Computed values

With r²SCAN-D4//ωB97X-D3(BJ), we obtain for the gas-phase dissociative electron attachment e⁻ + SnCl4(PH3) → SnCl3(PH3)⁻ (as loosely held pieces) + Cl (remark: not checked against measurements) a thermochemical threshold energy at 0 K of -0.55 eV. With DFT (PBEsol), we obtain for the mixed-character (71°) 1/2⟨111⟩ dislocation in Ta (space group Im-3m) (slip vector 1/2⟨111⟩ on (110), line sense along ⟨111⟩, dipole configuration with 23 Å between the two cores) (remark: not checked against measurements) a lowest change in an atom's Voronoi volume from the bulk (at the core) of -4.3 %, a highest change in an atom's Voronoi volume from the bulk (at the core) of 9.7 % and a width holding 25% to 75% of the edge component's slip of 6.9 Å. With r2SCAN meta-GGA, we obtain for Lu/Ta co-substituted Pca2₁ Hf0.5Zr0.5O2 (Lu on 12.5% of cation sites, Ta on 12.5% of cation sites) (mechanically free, single Hf12Zr12Lu4Ta4O64 SQS, monodomain, long axis as 1, polarization as 3, sign of P taken from the fluorite reference) (remark: not checked against measurements) a piezoelectric constant d33 of -1.8 pm/V, a piezoelectric constant d31 of -5.3 pm/V, a piezoelectric constant d32 of -2.0 pm/V, a piezoelectric constant d15 of -4.3 pm/V, a piezoelectric constant d24 of 7.8 pm/V and a piezoelectric constant d33,f of a clamped film (along c) of -3.82 pm/V. Calculations on the reaction Si(CH3)(OC(CH3)(CHC(CH3)(O)))* → acac* + SiCH3* on Ru(0001) (acac: acetylacetonate) with optB88-vdW//rev-vdW-DF2 (remark: the same calculation in rev-vdW-DF2 missed its lab check) yield an activation barrier from the adsorbed reactant of 0.57 eV. With PBE0-D3(BJ)//ωB97X-D3(BJ), we obtain for the gas-phase dissociative electron attachment e⁻ + Hf(NMe2)3(NEtMe) → Hf(NMe2)2(NEtMe) + NMe2⁻ (remark: not checked against measurements) a thermochemical threshold energy at 0 K of 3.58 eV. Calculations on a surface O atom (bonded to H and Si, and to Zr of the adsorbate; level with the adsorbate-free surface's top heavy atom) beside the adsorbed product of the step O-ZrCl3* + H2O → O-ZrCl2(OH)* + HCl (earlier: ZrCl4 binds at O-H and loses Cl as HCl) on silanol-terminated SiO2 (α-cristobalite, (101) face) with 4.9 single ≡Si–OH sites per nm² (adsorption density 0.61 nm⁻²) with PBEsol ΔSCF on r²SCAN+rVV10 geometries (remark: its lab check passed, but had no case like this; the product may have lower forms) yield a core-level O 1s binding energy (from the vacuum level of the adsorbate-free surface, calibrated to one measured line) of 539.07 eV and a core-level O 1s binding-energy shift (relative to the substrate's own line) of 1.13 eV. Calculations on an O atom (bonded to 1 In and 2 Ga; 3.27 Å from the defect) at an O vacancy holding one H (charge +1; as H on metal; the missing O was bonded to 3 In and 1 Zn; nearest metals Zn at 1.9 Å, In at 2.0 Å, In at 2.4 Å, In at 2.4 Å and Ga at 3.5 Å) in glassy InGaZnO4 with r2SCAN meta-GGA (remark: not checked against measurements; a learned potential made the glass; without the cell's charged background, about 0.2 eV higher per unit of positive charge; with the core hole its sign may differ) yield an initial-state O 1s binding-energy shift (relative to its element's mean in the defect-free film) of 0.03 eV and an initial-state O 1s binding-energy shift (relative to the same atom without the defect) of -0.01 eV. Calculations on one He atom on free-standing pristine monolayer 1T-HfS2 with r²SCAN+rVV10 (remark: r2SCAN+rVV10 missed its lab check on the few such cases measured) yield an adsorption energy (in its physisorption well, negative if bound) of -0.010 eV. Calculations on the gas-phase reaction [ZnCl(NEtMe)]2 → 2 ZnCl(NEtMe) with ωB97M-V//PBE0-D3(BJ) (remark: not checked against measurements; unsure, as CCSD(T) disagrees) yield a dissociation enthalpy at 298 K of 178.6 kJ/mol, a Gibbs energy of reaction at 298 K and 1 bar of 114 kJ/mol, a Gibbs energy of reaction at 500 K and 1 bar of 69 kJ/mol and a Gibbs energy of reaction at 700 K and 1 bar of 25 kJ/mol. With HSE06 hybrid DFT, we obtain for Na on Hf's site in monoclinic HfO2 (space group P21/c) (net spin 1 μB at charge 0 and 0 μB at charge -1, in a metastable form at charge -1) (remark: the carrier changes its orbital on the way; one vibration describes it poorly; such barriers missed their lab check, and real ones can be far lower) a classical capture barrier from the configuration-coordinate curves (electron capture at charge 0) of 2.31 eV and a Marcus capture barrier (electron capture at charge 0) of 1.04 eV. With r²SCAN+rVV10, we obtain for tetragonal (P42/nmc) Hf0.5Zr0.5O2 with Al on 12.5% of the cation sites and compensating vacancies on 3.12% of the O sites (stress-free, one quasi-random Hf14Zr14Al4O62 cell) (remark: not checked against measurements; the tetragonal cell is distorted, and is tetragonal only on average) a shortest edge of the pseudocubic cell of 5.029 Å, a middle edge of the pseudocubic cell of 5.059 Å and a longest edge of the pseudocubic cell of 5.138 Å. Calculations on the band of the Hf-O stretch of OH bonded to Hf and In (mixed with the In-O stretch of OH bonded to Hf and In; skeletal bend at In bonded to six O; one mode per cell) at the reacting site after the step O-H* + HfCl4 → O-HfCl3* + HCl on (111)-oriented bixbyite In2O3 with a hydroxylated surface (bridging OH: 3.4 nm⁻²) (slab model with a cell area of 1.8 nm²) with r²SCAN+rVV10 (remark: not checked against measurements; the product may have lower forms) yield an infrared intensity (per cell, field normal to the surface) of 6.8 km/mol. With RPBE ΔSCF on r²SCAN+rVV10 geometries, we obtain for a surface Ti atom (bonded to 5 N, and to F of the adsorbate; level with the adsorbate-free surface's top heavy atom; Ti-N 2.03 to 2.24 Å, Ti-adsorbate F 2.03 Å; one of 2 alike) beside intact adsorbed WF6 on bare TiN(100) (coverage 0.86 per nm²) (remark: its lab check passed, but had no case like this) a core-level Ti 2p3/2 binding-energy shift (relative to the substrate's own line) of 0.31 eV. Calculations on interstitial S at the asymmetric 52.2° grain boundary (3 -4 0)/(2 -11 10) (Σ75) in fcc Cu (site ranked 1 of 62 from the most stable by a learned potential, 1.04 solute atoms per nm²) with RPBE (remark: not checked against measurements; the solute changed the boundary's structure) yield a segregation energy from its most stable site in bulk Cu (negative if bound) of -0.93 eV. With r²SCAN+rVV10, we obtain for a loss peak (mostly the Ge-H stretch of GeH bonded to three Ge; the lower in wavenumber of 2 such) in the infrared difference spectrum (after less before, reacting groups only, field normal to the surface, 20 cm-1 line width) of the step H2S(g) → SH* + H* (at two bonded surface atoms (bare Ge and bare Ge)) on otherwise hydrogen-covered germanium (110) face (slab model with a cell area of 1.4 nm²) (remark: the product may have lower forms) a harmonic wavenumber of 2019 cm-1. Calculations on a surface Si atom (bonded to 4 Ni, and to Cl and Ti of the adsorbate; level with the adsorbate-free surface's top heavy atom; one of 2 alike) beside reacted TiCl4 (split into Cl3Ti (on Ni and Si) and Cl (on Si)) on clean (010)-oriented NiSi surface (Pnma convention, b shorter than a and c) (adsorption density 0.89 nm⁻²) with r²SCAN on r²SCAN+rVV10 geometries (remark: the thin slab distorts; the surface is metastable, as it has a lower form; other products may be lower) yield a Bader charge of Si (ground state) of 0.64 e, a Bader charge of Si (with the core hole, counting its charge) of -0.04 e and a range of the initial-state Si 2p3/2 shifts over the like atoms (highest less lowest) of 0.22 eV.